First-principles data

When hydrogen interstitial defect in a-Sn-Zn-O, Sn/Zn = 1/2 (number of atoms: 154, sample index: 3, Fermi level: CBM, reference: ½H2) is calculated with HISS (remark: a learned potential made the glass; not checked against measurements; includes a lasting rearrangement of the glass), the ΔE_f of OH adjacent to two trapped electrons at its lowest-energy site (q = -1) is -1.13 eV.